First-principles data

At the r2SCAN+U level, CaMoO$_{3}$ (space group P2$_{1}$/c) shows a mean phonon frequency (Ca) of 206 cm-1, a mean phonon frequency (Mo) of 249 cm-1 and a mean phonon frequency (O) of 413 cm-1.
According to r2SCAN, Al$_{4}$Ba$_{3}$Pt$_{4}$ (space group Cmcm) has a rms displacement at 298 K (Al, a) of 0.104 Å, a rms displacement at 298 K (Al, b) of 0.116 Å and a rms displacement at 298 K (Al, c) of 0.119 Å.
At the r2SCAN+U level, B$_{3}$LaNiO$_{7}$ (space group Cmme) shows a volume of 9.1 Å³ per atom.
According to r2SCAN with spin–orbit coupling, hole-type charge carriers in Co$_{2}$InNb$_{2}$Sb (space group I$\bar{4}$2d) (remark: The undoped crystal's own electrons and holes change the coefficient by 10 μV/K or more up to 10¹⁹ per cm³ at 900 K, and the second set's often at heavier doping and lower temperature too. Those values hang on the gap, and on giving electrons and holes the same relaxation time. HSE06 gives these bands a gap of 0.89 eV) has a Seebeck coefficient at 300 K (doping 1e+18 per cm³) of 424 μV/K, a Seebeck coefficient at 300 K (doping 1e+19 per cm³) of 237 μV/K, a Seebeck coefficient at 300 K (doping 1e+20 per cm³) of 109 μV/K and a Seebeck coefficient at 300 K (doping 1e+21 per cm³) of 54 μV/K.